{"compound": "atomic O adsorbed on W(110), with half a layer of O in threefold hollows (2×1)", "system": "adsorbate density 0.88 nm^-2", "method": "r²SCAN+rVV10", "remark": "not checked against measurements; a bond of the surface opens", "E_slab+ads − E_slab − E_ads,free [eV]": -6.87, "adsorption energy with respect to 1/2 O2(g) [eV]": -4.04}
{"compound": "pristine (111) face of Cu2O", "system": "ordered monolayer of the thiol C11H24OS (R-SH → RS* + H*, R = 11-hydroxyundecyl, H* on a surface anion), coverage 3.23 molecules nm⁻², 1 per surface cell", "method": "optB88-vdW on rev-vdW-DF2 geometries", "remark": "this kind of calculation missed its lab check; such changes were mostly too negative; a non-stoichiometric surface may be more stable; includes a rearrangement of the surface", "work function shift ΔΦ on coating (vacuum-level step, excluding band bending) [eV]": -1.67}
{"compound": "indium gallium zinc oxide (InGaZnO4)", "space_group": "P2/m", "system": "Si-vacancy pair (Si_Ga–Va_Zn), Ga and Zn ordered in rows, charge 0, spin 1/2, about C1 symmetry, nucleus: Si with 4 O at 1.62 to 1.68 Å, part of the defect, 5.26 Å from the atom with the most spin", "method": "PBEsol on HSE06 geometries", "remark": "this charge is never the stable one", "spin-up minus spin-down electron count in the atom's Voronoi cell [electrons]": 0.000}
{"compound": "a-HfO2 slab with 6.7 surface OH per nm²", "system": "reaction O-H* + Hf(NMe2)4 → O-Hf(NMe2)3* + HNMe2 (Hf(NMe2)4 = tetrakis(dimethylamido)hafnium) at a full inhibitor layer of (diethylamino)trimethylsilane (bound by SiMe3(NEt2) + H* → SiC3H9* + C4H11N; 2.5 per nm²), less one molecule per cell,, surface cell area 1.19 nm²", "method": "optB88-vdW//r²SCAN+rVV10", "remark": "not checked against measurements; one patch of a glass that a learned potential made", "ΔE_rxn (separated reactants → adsorbed products) [eV]": -1.58}